First-principles data

| formula | symmetry | system | method | remark | result |
|---|---|---|---|---|---|
| VCu3 | I4/mmm | on the lattice of VNi3 | PBEsol | without LO-TO splitting | top zone-centre optical mode 333 cm^-1 |
| CuAgS | C2/m, monoclinic | - | HSE06+D3(BJ) | doubtful: the cell and its end members may not have kept one structure | ΔH_mix relative to Cu2S (C2/m) and Ag2S (C2/m) 10.53 meV atom⁻¹ |
| AlO | I4/mmm | - | r²SCAN | - | volume 12.7 Å3/atom |
| NaCaAsO4 | I-4, tetragonal | - | PET-OMat-S+D3(BJ) (machine-learned potential) | - | bulk modulus K 38 GPa |
| HgZn3Se4 | P3m1, trigonal | - | PBEsol | doubtful: the gap is so narrow that the bands may be inverted | electron effective mass m* 0.04 m_0 |
| CaCrOSe | Pmn2_1, orthorhombic | with the lattice vectors of CaCrOS | HISS | - | largest on-site spin moment 3.043 μ_B |
| Cu2HgTiS4 | I-42m, tetragonal | - | PBEsol | - | heat of formation -0.62 eV/atom |
| Ag2ZnSiS2TeSe | P1, triclinic | - | evGW@r²SCAN | - | theoretical band gap Eg 1.83 eV |
| HfZrCS | R3m, rhombohedral | - | PBEsol | without LO-TO splitting | top zone-centre optical mode 592 cm^-1 |
| CuIn4P4Se | R3m, rhombohedral | - | MACE-MPA-0 (machine-learned potential) | - | second-order elastic constant C44 19.11 GPa; νH 0.310; polycrystalline longitudinal elastic wave velocity vl 4.355 km s⁻¹; polycrystalline shear wave velocity 2.285 km s⁻¹; Debye temperature ΘD from the average sound velocity 258.2 K |
| Pb2GeSiSe8 | C2/m, monoclinic | - | r²SCAN | - | lowest ω_opt(Γ) (< 0 if imaginary) -83.86 cm^-1 |
| MgGeP2 | I-42d | +2% biaxial strain in the (100) plane | r²SCAN | - | volume 22.5 Å3/atom |